Computed values

1. hexagonal Ir$_{2}$Ni$_{3}$La (P6/mmm): r²SCAN d$_{NN}$(Ni–Ni) 2.45 Å, Ni–Ir nearest-neighbor distance 2.52 Å, La–Ni nearest-neighbor distance 2.94 Å
2. trigonal CrBaIO$_{6}$ (P312): r²SCAN effective mass of conduction electrons within the a–b plane 1.1 m0, electron effective mass along c 1.2 m0
3. rhombohedral GaZn$_{2}$PdSc$_{4}$ (R-3m): r²SCAN Ga 4s electron count per atom (filled states) 1.3, DOS-weighted average of E − E$_{F}$ over occupied Ga 4s states -6.64 eV, Ga 4p electron count per atom (filled states) 3.0, DOS-weighted average of E − E$_{F}$ over occupied Ga 4p states -2.35 eV
4. orthorhombic PtNi$_{3}$Si$_{4}$ (Pmm2): r²SCAN heat of formation -0.43 eV/atom
5. RaMn(PO$_4$)$_2$ (C2/m, No. 12): r2SCAN+U EFG V$_{zz}$ (Ra) -25.1 ×10²¹ V/m², EFG asymmetry parameter η at the Ra site 0.45, EFG V$_{zz}$ (Mn) -1.99 ×10²¹ V/m², EFG asymmetry parameter η at the Mn site 0.29, magnitude of e²qQ/h at the Mn site 15.9 MHz, maximum manganese nuclear quadrupole resonance (NQR) frequency 4.69 MHz
6. rhombohedral SnAg$_{2}$Ca$_{4}$ (R-3m): r²SCAN CIELAB lightness 83, CIELAB a* -6, b* value 10, chroma (C*$_{ab}$) 12
7. cubic Cr$_{4}$WTa (F-43m): r²SCAN d$_{NN}$(Cr–Cr) 2.41 Å, Ta–Cr nearest-neighbor distance 2.83 Å, W–Cr nearest-neighbor distance 2.83 Å
8. C5H3NOS (P21/c): r2SCAN+rVV10 m$_{e}$* 5.50 m0
9. monoclinic RhLa$_{2}$CaO$_{6}$ (P2$_{1}$/c): r²SCAN heat of formation -2.81 eV/atom
10. monoclinic HfMgSc$_{2}$As$_{4}$ (P2/m): r²SCAN Bader partial charge averaged over Sc sites 1.68 e, Bader partial charge averaged over Mg sites 1.67 e, Bader partial charge averaged over Hf sites 1.88 e, Bader partial charge averaged over As sites -1.73 e
11. rhombohedral Mn$_{2}$Pu (R-3m): r²SCAN ω$_{p}$ 2.75 eV, v$_{F}$,rms 3.06 ×10⁵ m/s, interconnect figure of merit ρλ 21.2 ×10⁻¹⁶ Ω m², smallest principal plasma frequency 2.62 eV, largest principal value of ω$_{p}$ 2.98 eV, product of bulk resistivity and mean free path (ρ$_{0λ}$) along the optimal axis 19.7 ×10⁻¹⁶ Ω m²
12. rhombohedral CuSe$_{3}$I (R-3m): r2SCAN+rVV10 d$_{NN}$(Se–Se) 2.38 Å, Cu–Se nearest-neighbor distance 2.39 Å, Cu–I nearest-neighbor distance 2.65 Å
13. hexagonal ReZrSi (P-62m): r²SCAN CIELAB lightness 78, CIELAB a* -1, b* value -1, chroma (C*$_{ab}$) 1
14. orthorhombic PtRb$_{2}$Po$_{2}$ (Immm): r2SCAN+rVV10 m$_{e}$* 0.38 m0
15. tetragonal Al$_{3}$In$_{4}$MgBa$_{2}$ (P-4m2): r²SCAN CIELAB lightness 81, CIELAB a* 1, b* value -3, chroma (C*$_{ab}$) 3
16. tetragonal Zn$_{3}$CdSe$_{4}$ (P-4m2): r2SCAN+rVV10 Bader partial charge averaged over Cd sites 0.80 e, Bader partial charge averaged over Zn sites 0.83 e, Bader partial charge averaged over Se sites -0.82 e
17. rhombohedral Rh$_{2}$BiCaO$_{6}$ (R3): r²SCAN magnitude of e²qQ/h at the Bi site 49.9 MHz, maximum bismuth nuclear quadrupole resonance (NQR) frequency 8.31 MHz
18. orthorhombic Fe$_{3}$MnO$_{5}$ (Cmcm): r²SCAN θ$_{CW}$ -638 K
19. Co<sub>2</sub>Ge<sub>2</sub>Tm (I4/mmm): r²SCAN real part of the relative permittivity at 633 nm -0.12, imaginary dielectric function ε$_{2}$(633 nm) 14
20. monoclinic Ga$_{2}$Pd$_{2}$Mg$_{7}$ (C2/m): r²SCAN N(E$_{F}$) 0.29 per eV per atom
21. Ba2In6Ga3 (P-62m): r²SCAN computed band gap 0.00 eV
22. orthorhombic Al$_{4}$InCo (Pmma): r²SCAN stiffness coefficient c$_{44}$ 32.5 GPa, stiffness coefficient c$_{55}$ 41.8 GPa, stiffness coefficient c$_{66}$ 82.9 GPa
23. tetragonal LaVO4 (I41/amd): r²SCAN stiffness coefficient c$_{11}$ 198 GPa, stiffness coefficient c$_{12}$ 36.7 GPa, stiffness coefficient c$_{13}$ 78.1 GPa, stiffness coefficient c$_{33}$ 294 GPa, stiffness coefficient c$_{44}$ 36.2 GPa, stiffness coefficient c$_{66}$ 6.1 GPa
24. tetragonal Ta$_{2}$La$_{3}$N$_{5}$S$_{2}$ (I4/mmm): r²SCAN EFG V$_{zz}$ (Ta) 36.7 ×10²¹ V/m², EFG asymmetry parameter η at the Ta site 0.00, magnitude of e²qQ/h at the Ta site 2816 MHz, maximum tantalum nuclear quadrupole resonance (NQR) frequency 603 MHz, EFG V$_{zz}$ (S) 2.10 ×10²¹ V/m², EFG asymmetry parameter η at the S site 0.00